Calculated properties

| Crystal | Case | Functional | Remark | Result |
|---|---|---|---|---|
| α-AlF3(01-12) plus one AlF3 unit | ligand transfer F* + SiHCl(CH3)2 → H* + SiFCl(CH3)2, which hands H to the added Al atom (originally bonded to 5 F), 1.92 nm² slab cell | RPBE//r²SCAN+rVV10 | not checked against measurements | binding energy of the reactant on the surface before reaction (negative if bound) 0.04 eV; reaction energy from the separated reactants to the separated products 0.26 eV; ΔE from separated reactants to adsorbed products, prior to desorption 0.00 eV; desorption energy of the product molecule 0.26 eV |
| amorphous indium gallium zinc oxide with an atomic ratio of In:Ga:Zn = 5:1:6 | Zn atom (bonded to 3 O; to 4 O without the defect; 1.83 Å from the defect) at an O vacancy (charge 0; the missing O was bonded to 1 In and 3 Zn; nearest metals In at 1.5 Å, Zn at 1.8 Å, Zn at 1.9 Å, Zn at 2.6 Å and Zn at 3.0 Å) | HSE06 on r²SCAN geometries | such values missed their lab check; a learned potential made the glass | nuclear quadrupole coupling constant C_Q of ⁶⁷Zn 17.5 MHz |
| formation of cyclo[C(CHCH)CHCHCHCHCH]* and H* from cyclo[C(CHCH2)CHCHCHCHCH]* on the Ru(0001) facet | - | r²SCAN+rVV10//rev-vdW-DF2 | the same calculation in rev-vdW-DF2 missed its lab check | barrier height from the adsorbed reactant to the transition state 0.50 eV; apparent activation energy relative to the gas-phase reactant -3.81 eV |
| Mg2Ni3Si Laves phase | - | PBEsol + Boltzmann transport | the same calculation in r2SCAN missed its lab check | a-axis phonon-limited resistivity at 373 K 31.7 μΩ·cm; electron-phonon resistivity at 373 K along [001] 8.99 μΩ·cm; direction-averaged phonon-limited resistivity at 373 K 17.2 μΩ·cm |
| aqueous cleavage of the Si-H bond of Si(SiH3)3-H (a cluster model of silicon) by water (helped by F⁻) | plus 3 explicit H2O, etchant conc. 1 M, proceeding associatively | ωB97M-V/SMD//B3LYP-D4 | this method missed its lab check | electronic energy ΔE of the prereaction complex referenced to the free reactants -34.8 kJ mol⁻¹; ΔEel(separated reactants → TS1, Si–O formation + 2 H transfers) 74.3 kJ mol⁻¹; electronic energy change on forming the intermediate adduct from the isolated reactants 56.0 kJ mol⁻¹; electronic energy of TS2 (Si–H bond cleavage and H transfer) relative to separated reactants 79.3 kJ mol⁻¹; electronic energy of the post-reaction complex with respect to the separated reactants -47.9 kJ mol⁻¹ |
| interstitial O in amorphous InGaZnO4 (cooled at 270 K/ps) | at a site where it rests at charge 0 as a peroxide ion, with O bonded to Ga at 1.98 Å, Ga at 2.12 Å, and O bonded to In at 2.09 Å, In at 2.22 Å | DD-PBE0 | a learned potential made the glass; not checked against measurements, and a related check on crystals missed; a single hole may be bound too weakly; one site in one model; a lower form of another sort isn't counted | (-/0) charge transition level below the CBM 1.13 eV; (2-/-) charge transition level below the CBM 2.21 eV; acceptor ionization energy (-/0) 2.17 eV; (2-/-) charge transition level above the VBM 1.08 eV |
| a free-standing (110) film of 8 cation layers cut from monoclinic (P21/c) ZrO2 | with 2 H2O taken up on each face per 39 Å² cell | r²SCAN+rVV10 | not checked against measurements | layer-resolved ECoN averaged over both slab faces, cation layer 1 from the surface 6.4; layer-resolved ECoN averaged over both slab faces, cation layer 2 from the surface 6.8; layer-resolved ECoN averaged over both slab faces, cation layer 3 from the surface 6.7; layer-resolved ECoN averaged over both slab faces, cation layer 4 from the surface 6.7 |
| gas-phase reaction ReO2F⁻ → ReO2⁻ + F | - | ωB97M-V//ωB97X-D3(BJ) | not checked against measurements | fragmentation energy at 0 K 5.70 eV |
| a-Al2O3 slab with 7.2 surface OH per nm² | reaction SiH3Me → SiH2Me* + H* (SiH3Me = methylsilane), cell footprint 1.11 nm², gas pressure set to 10 Pa | transition-state theory on r²SCAN+rVV10 | this method missed its lab check on sticking probabilities; includes a surface proton's move; one patch of a glass that a learned potential made; the slab has a lower form; with estimated vibrations | log10 of the forward prefactor in s⁻¹ at 250 °C, with the adsorbed state as the initial state 10.5; log10(k/s⁻¹) from the adsorbed state at 250 °C 0.9 |
| missing N atom near the interface of an Al2O3 film on GaN(0001) | 6.1 Å into GaN from interface 2, N-face GaN (000-1) / Al2O3, 4-fold Ga coordination | TASK | one site in one model; not converged with the cell's size; the same calculation in HSE06 missed its lab check | effective correlation energy U_eff at charge state +2 -0.37 eV |
| clean (110) facet of W | HfI4 adsorbed on a full inhibitor layer of acetic acid (bound by AcOH → C2H3O2* + ½ H2; 7.4 per nm²), less one molecule per cell,, in-plane cell area 1.48 nm² | optB88-vdW//r²SCAN+rVV10 | not checked against measurements | energy change on adsorption of the intact molecule (negative if bound) -0.66 eV |
| Ru_Hf defect in a free-standing 1T-HfS2 monolayer | - | HSE06 hybrid DFT | such sites, shapes and spins missed their lab check | spin magnetic moment per supercell, charge state 0 2 μ_B; Ru–S bond length to the nearest neighbor (q = 0) 2.40 Å; Bader charge of the Ru atom in charge state 0 1.02 e; spin magnetic moment per supercell, charge state -1 1 μ_B; Ru–S bond length to the nearest neighbor (q = -1) 2.47 Å; Bader charge of the Ru atom in charge state -1 0.84 e |
| breaking of the Ga-P bond in a cluster model of GaP, Ga(OH)2(H2O)-PH2, on reaction with OH⁻ in the aqueous phase | reactants plus 4 explicit H2O, etchant conc. 1 M, hydrolysis route | PBE0-D3(BJ)/SMD//B3LYP-D4 | this method missed its lab check; the vibrations don't confirm a saddle; includes the metal's uptake of water; the metal may hold too few waters | relative Gibbs free energy of TS1 (Ga-O bond making, Ga-P bond breaking, 25 °C, separated reactants = 0) 34.8 kJ mol⁻¹ |
| single gas-phase pair of neutral As and Nb atoms | state: lowest found, energy reference: free atoms | scalar-relativistic Hartree-Fock | not checked against measurements | two-body interaction energy at 0.7 Å separation 641.3 eV; two-body interaction energy at 0.8 Å separation 392.0 eV; two-body interaction energy at 0.9 Å separation 251.8 eV; two-body interaction energy at 1 Å separation 165.7 eV; two-body interaction energy at 1.1 Å separation 109.6 eV; two-body interaction energy at 1.2 Å separation 72.84 eV |
| gas-phase reaction Hf(MeCp)(OiPr)3 → Hf(MeCp)(OiPr)2 + OiPr | - | a collision-limit estimate on ωB97M-V//PBE0-D3(BJ) | not checked against measurements | upper-bound log10 k(p→∞) at 200 °C, with k in s⁻¹ -32.6; upper-bound log10 k(p→∞) at 300 °C, with k in s⁻¹ -23.4; upper-bound log10 k(p→∞) at 400 °C, with k in s⁻¹ -16.9 |
| gas-phase reaction Mg(iPr-amd)2 → Mg(iPr-amd) + iPr-amd | iPr-amd: N,N'-diisopropylacetamidinato | PBE0-D3(BJ) | - | d(Mg-N) to the leaving ligand in the reactant 2.048 Å; total Wiberg-Mayer bond order to the leaving ligand 0.38; QTAIM charge of the leaving ligand in the reactant -0.86 e; bond snapping energy (electronic, unrelaxed fragments) 461 kJ mol⁻¹ |
| the first intermediate in the aqueous cleavage of the Si-N bond of Si(NH2)2-NH in the ring Si(NH2)2NH(SiH2NH)2 (a cluster model of silicon nitride) by HF2⁻ | 3 further explicit waters, etchant at 1 mol/L, associative path; at this point: adduct | ωB97M-V/SMD//B3LYP-D4 | - | WBI of the Si–N bond to the leaving group 0.73; net atomic charge of the silicon centre from intrinsic atomic orbitals 1.76 e; IAO-derived partial atomic charge on the N being displaced -1.19 e; Wiberg bond order (WBO) of the new silicon–fluorine bond 0.48 |
| gaseous tBu⁺ | singlet, cation of: tert-butyl radical | ωB97X-D3(BJ) | - | Hirshfeld group charge of each CH3 0.26 e; Hirshfeld charge on the C atom not bonded to H 0.23 e |
| gas-phase ion-pair formation e⁻ + ScCl2(SMe) → ScCl(SMe)⁺ + Cl⁻ + e⁻ | - | r²SCAN-D4//ωB97X-D3(BJ) | not checked against measurements | thermochemical threshold at 0 K 8.12 eV |
| am-Ga2O3 | O atom (bonded to 4 Ga; 3.26 Å from the defect) at an O vacancy (charge 0; the missing O was bonded to 2 Ga; nearest metals Ga at 1.3 Å, Ga at 1.6 Å, Ga at 3.0 Å, Ga at 3.5 Å and Ga at 3.7 Å) | r2SCAN meta-GGA | such values missed their lab check; a learned potential made the glass; includes a lasting rearrangement of the glass | ¹⁷O quadrupole coupling constant (C_Q) -4.40 MHz; EFG asymmetry parameter η 0.28 |
| zircon-type HfSiO4 | complex formed by hydrogen in an interstitial position and hydrogen in an interstitial position, charge 0, C2 symmetry, atom: one of the defect's two H, with 1 H and 1 Hf as neighbours | r2SCAN meta-GGA | - | highest single-atom vibrational wavenumber with all other atoms frozen 3186 cm^-1; single-atom vibrational frequency along the axis of intermediate stiffness with all other atoms frozen 1012 cm^-1; Einstein wavenumber along the softest principal axis (all other atoms fixed) 830 cm^-1 |
| cleavage of the AlH(OH)–OH bond in gas-phase AlH(OH)2 | - | B2GP-PLYP-D3(BJ)//ωB97X-D3(BJ) | not checked against measurements | ΔE_diss(0 K) 5.52 eV |
| co-substituted orthorhombic HfO2 (space group Pbcn, No. 60) with 3.12% Nb occupancy of the cation sites and 1.56% N occupancy of the anion sites | no applied stress, one SQS realization with cell contents Hf31NbO63N | HSE06 on r²SCAN+rVV10 geometries | not checked against measurements | computed band-gap energy (counting any defect levels) 4.9 eV |
| gaseous MoCl5(OMe2) | name: pentachloro(dimethyl ether)molybdenum | ωB97X-D3(BJ) | - | largest Cl–Mo–O bond angle 179 degrees |